Calculated properties

PBE0-D3(BJ)//ωB97X-D3(BJ) gives the gas-phase DEA reaction ZrOF2 + e⁻ → ZrOF⁻ + F (remark: not checked against measurements) a thermodynamic energy threshold E_thr at 0 K of 5.03 eV.
r2SCAN+rVV10 gives the reaction O-H* + MoCl5 → O-MoCl4* + HCl at a full inhibitor layer of butylphosphonic acid (bound by BuPO3H2 + OH* → PC4H10O3* + H2O; 3.3 per nm²) on amorphous HfO2 surface with an OH density of 6.7 nm⁻² (supercell area of 1.19 nm²) (remark: not checked against measurements; one patch of a glass that a learned potential made) an energy of the adsorbed products relative to the separated reactants of -0.42 eV.
optB88-vdW//rev-vdW-DF2 predicts that the reaction Ni(iPr-dad)* → Ni(CH3CH(CH2)NCHCHNCH(CH3)CH3)* + H* on Ni-terminated δ-Ni2Si(100) (axes b < a < c) (iPr-dad: 1,4-diisopropyl-1,4-diazabutadiene) (remark: the same calculation in rev-vdW-DF2 missed its lab check) has an activation energy from the adsorbed reactant of 1.23 eV.
RPBE//rev-vdW-DF2 predicts that formation of cyclo[CH2CH2CH2CH2CH2CH2CH2CH]* and H* from cyclo[CH2CH2CH2CH2CH2CH2CH2CH2]* on the Ir(211) facet (remark: the reactant is unbound in this method, so this means little) has an activation energy from the adsorbed reactant of 0.39 eV.
r2SCAN on PBEsol geometries predicts that disorder due to antisite defects in Al5 W1 (space group No. 182) (S_LRO = 0.74, versus 1 for the ordered crystal and 0 for random site occupancy) has a g(E_F), electronic density of states per atom at the Fermi level of 0.32 states/(eV atom) and a total energy per atom referenced to the perfect lattice of 0.090 eV per atom.
DD-PBE0 predicts that one added water molecule (whole or as two hydroxyls) in amorphous In-Ga-Zn oxide (In:Ga:Zn = 4:1:1) (mean over sites beside voids) (remark: a learned potential made the glass; not checked against measurements, and a related check on crystals missed) has an energy of the dissociated state (two OH groups) relative to the molecular state of -0.72 eV.
PBE0-D3(BJ) on r2SCAN+rVV10 geometries gives one Ne atom in a-SiO2 with OH:Si = 1:6 (Si36O75H6 cell) (most favorable site in one cell, center to nearest glass atom 3.27 Å before insertion, shortest contact after insertion 3.27 Å for Ne–O) (remark: not checked against measurements; the glass is a bond-switching model) an incorporation energy relative to the isolated gas species (negative if bound) of -0.11 eV.
r2SCAN on HSE06 geometries predicts that a silicon-site vacancy in beta-Si3N4 (charge 0, spin 1, about Cs symmetry, nucleus: N with 2 Si at 1.70 to 1.71 Å, with the most spin, mean of 2 alike) (remark: in a test radical the isotropic part was over 25% off the all-electron value) has an isotropic ¹⁴N hfcc of 22.6 MHz and a ¹⁴N anisotropic hyperfine constant b (A∥ = a + 2b) of 17.8 MHz.
r²SCAN gives a Ga atom (with a share of the trapped electrons; neighbours O at 1.81, 1.85 and 1.93 Å; nearest metal In at 2.67 Å; 1.91 Å from the defect) at an O vacancy (charge 0; the missing O was bonded to 3 In and 1 Ga; nearest metals In at 1.8 Å, Ga at 1.9 Å, In at 2.6 Å, In at 3.4 Å and In at 3.6 Å) in amorphous In-Ga-Zn oxide (In:Ga:Zn = 2:1:1) (remark: such values missed their lab check; a learned potential made the glass) a NQCC C_Q for Ga-71 of 15.7 MHz and an EFG asymmetry parameter η of 0.65.
DD-PBE0 on HSE06 geometries gives Ga on Si's site next to interstitial Fe in diamond cubic Si (space group Fd-3m) (charge 0, spin 3/2, about C3v symmetry, nucleus: Ga with 4 Si at 2.33 to 2.44 Å and 1 Fe at 2.49 Å, part of the defect, 2.49 Å from the atom with the most spin) a Voronoi spin population of the atom of 0.046 electrons.
DD-PBE0 on HSE06 geometries predicts that a pair made of oxygen incorporated on the nitrogen sublattice and a nitrogen-site vacancy in Al1 N1 (charge -1, spin 1/2, about Cs symmetry, nucleus: Al with 4 N at 1.86 to 1.90 Å, 5.2 Å from the atom with the most spin, mean of 2 alike) (remark: the sign means little, as η is near 1) has a ²⁷Al C_Q of 2.38 MHz.
r2SCAN+rVV10 predicts that the reaction BuPO3H2 → PC4H10O3* + H* (BuPO3H2 = butylphosphonic acid) on amorphous Ta2O5 with 4.7 OH per nm² (1.27 nm² cell) (remark: not checked against measurements; one patch of a glass that a learned potential made; the slab has a lower form) has a reaction energy from the separated reactants to the adsorbed products, with the surface annealed of -2.57 eV.